[r²SCAN-D4/SMD//B3LYP-D4] aqueous cleavage of the Si-C bond of Si(OH)2-CH2 in the ring Si(OH)2CH2(SiH2CH2)2 (a cluster model of SiC or SiCO) by HF2⁻, 3 further explicit waters, etchant at 1 mol/L, associative path (remark: this method missed its lab check): largest free energy barrier at 25 °C measured from the reactants or any preceding minimum = 140.5 kJ mol⁻¹, log10(k_Eyring/s⁻¹) per bond at 25 °C with 1 mol/L etchant = -11.8
[rev-vdW-DF2] β-Si3N4(0001) with 6.0 NH2 and 6.0 NH per nm², band of the skeletal bend at CH bonded to two C and Ru (mixed with the antisymmetric Ru-C stretch of CH bonded to two C and Ru; the lower in wavenumber of 2 such; 2 modes per cell) at the reacting site after the step N-H* + RuCp2 → N-Ru(C5H5)* + CpH, 1.5 nm² cell (remark: not checked against measurements; the product may have lower forms): infrared intensity I_⊥ (per cell, field perpendicular to the surface plane) = 1.1 km/mol
[ωB97M-V//ωB97X-D3(BJ)] Si(OCH3)4 + HBr → SiBr(OCH3)3 + CH3OH (gas-phase protonolysis): Eckart transmission coefficient for the highest-energy transition state at 100 °C = 1, Eckart transmission coefficient for the highest-energy transition state at 200 °C = 1, Eckart transmission coefficient for the highest-energy transition state at 300 °C = 1, Eckart transmission coefficient for the highest-energy transition state at 400 °C = 1
[HISS] Si, defect pair of germanium on a lattice site and gold on a lattice site, net spin 3 μB at charge 0 and 2 μB at charge -1, in a metastable form at charge -1 (remark: the spin is unsure; the pair isn't bound at some charges; such values missed their lab check): E_em for electron capture at q = 0 (vertical, if radiative) = 0.31 eV, vertical photoionisation energy for electron release from charge state -1 = 0.65 eV, E_em^vert (h⁺ capture, initial q = -1) = 0.77 eV, vertical hole photoionization energy of the defect in charge state 0 = 1.11 eV
[rev-vdW-DF2] the reaction Ru(cymene)(chd)* + O* → Ru(cymene)* + cyclo[CH(O)CH2CH2CHCHCH]* on Ru(10-15), chd: 1,3-cyclohexadiene, cymene: p-cymene (remark: this method missed its lab check; an adsorbate's ring lies on the surface, and has nearly left its metal; the barrier may be far too high, as the path may not begin at the reactant's lowest pose; only an estimate, as no saddle converged): E_act vs. separately adsorbed reactants = 1.60 eV
[rev-vdW-DF2//r²SCAN+rVV10] hydroxylated m-HfO2(001) with 7.6 bridging OH groups per nm², reaction O-H* + Ta(NMe2)5 → O-Ta(NMe2)4* + HNMe2 (first ligand exchange), 1.06 nm² cell (remark: r2SCAN+rVV10 missed its lab check on barriers; the path ends above the lowest product, and the step's own rise may be far lower): overall activation energy, largest rise from any state to a later one, with desorption included = 0.32 eV
[PBEsol ΔSCF on r²SCAN+rVV10 geometries] (101)-oriented α-cristobalite SiO2 with 4.9 × 10¹⁴ surface Cl atoms/cm², Al atom (in C2H6Al; bonded to 2 C, and to Cl of the surface) of reacted AlMe3 (split into C2H6AlCl (with Cl from the slab, with no bond to the surface) and CH3 (on Si)), coverage 0.61 per nm² (remark: not checked against measurements; other products may be lower): XPS chemical shift of Al 2p3/2 with respect to Al bound to 3 C in gaseous trimethylaluminium = -0.11 eV
[r²SCAN with half a core hole] a-In-Ga-O (cation ratio In:Ga = 3:1), O atom (neighbours Ga at 1.91 Å (which has 4 O), Ga at 2.06 Å (5 O), In at 2.24 Å (6 O), In at 2.30 Å (5 O); 2.44 Å from the defect) at an O vacancy (charge 0; the missing O was bonded to 2 In and 1 Ga; nearest metals In at 1.9 Å, In at 2.1 Å, Ga at 2.1 Å, In at 3.4 Å and In at 3.5 Å), 1 eV broadening, energy scale calibrated to ZnO's measured peak (remark: not checked against measurements; a learned potential made the glass; it may ionize in a larger cell): O K-edge XANES peak height (absolute cross section, peak 1 of 4) = 0.69 Mb, O K-edge XAS intensity at the top of peak 2 of 4 (as a cross section) = 0.97 Mb, O K-edge XANES peak cross-section (peak 3 of 4) = 1.20 Mb, oxygen K-edge X-ray absorption cross section at peak 4 of 4 = 0.43 Mb
[HSE] corundum-type Ga2O3, barium replacing gallium (remark: not checked against measurements): zero-phonon line for electron capture in charge state 0 = 3.26 eV, lattice relaxation energy for electron capture by the 0 charge state = 1.22 eV, average phonon energy for electron capture in charge state 0 = 73 meV, lower bound on the electron–phonon coupling strength (Huang–Rhys S) for electron capture at defect charge 0 = 16.7, classical activation energy for non-radiative electron capture by a centre of charge 0 = 0.85 eV, PL peak position for radiative electron capture by the 0 charge state = 2.04 eV
[DD-PBE0 on HSE06 geometries] bixbyite In2O3 (Ia-3), Mo on In's site, charge +1, spin 1, on the In site with 6 O at a mean 2.19 Å, about C2 symmetry, nucleus: In with 6 O at 2.11 to 2.24 Å, 3.85 Å from the atom with the most spin, mean of 2 alike: e²Qq/h of ¹¹⁵In = -139 MHz, atomic spin population (Voronoi partitioning) = 0.001 electrons
[rev-vdW-DF2 on r²SCAN+rVV10 geometries] one Re atom on free-standing monolayer 1H-MoS2 with Re in place of one Mo (remark: the same calculation in r2SCAN+rVV10 missed its lab check): energy at the top of the pass-through barrier, relative to the atom far from the sheet = -1.37 eV, energy relative to an adatom on the pristine sheet at the transition state for passing through = 0.49 eV
[RPBE//rev-vdW-DF2] splitting of surface-bound HI into hydrogen and iodine adatoms on the (111) face of iridium precovered with 7.8 chlorine atoms per square nanometer, 1.03 nm² cell (remark: the layer rearranges into a higher form than its reference, and a lower one may exist; the search may have missed a lower arrangement of the layer): reverse activation energy relative to the separately adsorbed products = 0.96 eV
[harmonic transition-state theory on optB88-vdW//rev-vdW-DF2] elementary step SiH2Cl2* → SiH2Cl* + Cl* on the Si termination of TaSi2(10-12) at 15.7 nm⁻² F precoverage, 1.53 nm² cell (remark: the same calculation in rev-vdW-DF2 missed its lab check on clean surfaces' barriers; the layer has a lower arrangement that the search missed; the surface itself rearranges; counts from the reactant's rearranged layer; the top may be too high, as its layer is in a higher form than the reactant's; the search may have missed a lower arrangement of the layer; may include a further rebuilding of the surface): common logarithm of the reaction probability per surface collision from the gas phase at 300 °C, layer blocking not included = -27.2
[r²SCAN] near-interface O interstitial in SiO2/Si(111), 0.7 Å into the Si from interface 2, bonded to 2 Si at charge 0, bonded to 2 Si at charge -2, Fermi level at the VBM of Si, against O2 molecules (remark: one site in one model; its rebonding leaves an atom further out short of a bond; its depth differs with its charge; not checked against measurements): ΔH_f (q = -1) = -0.51 eV, ΔH_f (q = -2) = 0.58 eV
[harmonic transition-state theory on r²SCAN+rVV10//rev-vdW-DF2] surface step Zr(CH3)2* + H* → Zr(CH3)* + CH4* on the Al-terminated (110) surface of D0_23 ZrAl3 (remark: the same calculation in rev-vdW-DF2 missed its lab check on barriers; the saddle is only one stage's, and another may be higher; DFT didn't follow the whole path): lg(k_f/s⁻¹) at 200 °C, site-normalised, unit coverages = 3.6, lg(k_f/s⁻¹) at 300 °C, site-normalised, unit coverages = 5.4, lg(k_f/s⁻¹) at 400 °C, site-normalised, unit coverages = 6.7, base-10 logarithm of the per-site reverse rate constant in s⁻¹ at 300 °C and unit coverages = 5.8
[r²SCAN] a-In-Ga-O (cation ratio In:Ga = 2:1), O atom (bonded to 2 In and 1 Ga; 2.40 Å from the defect) at interstitial H (charge -1; as a hydroxyl; nearest metals In at 2.6 Å, In at 2.6 Å, Ga at 2.8 Å, Ga at 2.9 Å and In at 2.9 Å) (remark: such values missed their lab check; a learned potential made the glass; it may ionize in a larger cell; metals trap two of the electrons, and in HSE06 such forms are almost never as stable as charge +1; includes a lasting rearrangement of the glass): C_Q(¹⁷O) = 3.37 MHz, asymmetry parameter η of the electric field gradient tensor = 0.76
[r²SCAN ΔSCF on r²SCAN+rVV10 geometries] pristine monoclinic ZrO2(-111), surface O atom (bonded to H and 2 Zr; 0.1 Å above the adsorbate-free surface's top heavy atom) beside reacted SiMe3(OH) (split into C3H9OSi (on Zr) and H (on O)), coverage 0.75 per nm² (remark: its lab check passed, but had no case like this; other products may be lower): binding energy E_b of the oxygen 1s level with respect to the vacuum level of the surface without adsorbates (calibrated to one measured line) = 536.54 eV, XPS chemical shift of O 1s from the substrate component = 1.39 eV, O 1s XPS shift due to initial-state effects, measured from the substrate's own peak = 0.28 eV, O 1s final-state shift vs. the substrate line = 1.11 eV
[HSE] cubic Ga3AlP4 (P-43m, cubic), interstitial chromium, an ordered alloy (remark: a lower state may be missing; a charge may not be stable; this method missed its lab check): highest stable charge q = 2 e
[r²SCAN+rVV10] amorphous Nb2O5, one triplet O2 molecule, at one cell's bottleneck, centred 1.9 Å from the nearest atom of the undisturbed glass, closest contact O to O 2.32 Å (remark: not checked against measurements; a learned potential made the glass; the search can miss sites where the gas takes an electron or reacts; what the saddle joins is unconfirmed; the top is approximate, as no saddle converged): overall permeation barrier along the optimal minimum-energy path (MEP) through the glass, referenced to the isolated gas species = 2.02 eV, diffusion barrier (highest point on the lowest-barrier path through the glass, relative to the lowest-energy site) = 2.15 eV, ΔE_ZPE for the barrier to permeation = 0.06 eV
[one-shot HSE06 on r²SCAN+rVV10 orbitals and geometries] a free-standing (010) film of 6 cation layers cut from brookite (Pbca) TiO2, indexed on a 9.2 × 5.4 × 5.1 Å cell, with 2 H2O taken up on each face per 47 Å² cell (remark: not checked against measurements; these methods wrongly put other TiO2 phases below rutile): energy with respect to bulk rutile (P42/mnm) and gas-phase H2O at 0 K = 8.0 meV per cation, parent-crystal energy referenced to the bulk P42/mnm rutile phase = -42.7 meV per cation
[r²SCAN+rVV10 with PBEsol's Born charges and ε∞] Ti-site co-substituted BaTiO3 perovskite (1 In + 1 Nb, 8-f.u. cell), lowest arrangement found, stress-free, space group Cm, pseudocubic axes a ≤ b ≤ c, single domain at 0 K and fixed strain (remark: this method missed its lab check; the cell is polar, so this may be a frozen ferroelectric's response): avg. static dielectric constant κ = 51.4, static dielectric tensor component ε_aa = 63.2, zero-frequency dielectric constant for E ∥ b = 63.2, zero-frequency relative permittivity for E ∥ c = 27.7
[a collision-limit estimate on ωB97M-V//PBE0-D3(BJ)] gas-phase reaction [CaMe2]2 → 2 CaMe2 (remark: not checked against measurements): maximum possible log10 k∞ at 200 °C, k∞ in s⁻¹ = -3.2, maximum possible log10 k∞ at 300 °C, k∞ in s⁻¹ = 0.7, maximum possible log10 k∞ at 400 °C, k∞ in s⁻¹ = 3.5
[r²SCAN+rVV10] slab model of the orthorhombic Pca21 Hf0.5Zr0.5O2 (010) surface (free-standing, 6 cation layers), polar axis c, Hf and Zr in alternate planes, 2×1 cell, bare, doped with 1 Ti for Hf per 53 Å² cell, dopants in the second cation layer (remark: this method missed its lab check): segregation energy relative to the slab center (negative = favorable) = -0.364 eV per Ti
[RPBE//rev-vdW-DF2] the reaction Ni(CH2CHCH2)(Cp)* → Ni(CH2CHCH)(Cp)* + H* on Ni-terminated δ-Ni2Si(100) (axes b < a < c) precovered with 1.9 CH2CHCH2 per nm², 1.05 nm² cell (remark: the layer rearranges into a higher form than its reference, and a lower one may exist): transition-state energy referenced to the vapor-phase reactant = 1.19 eV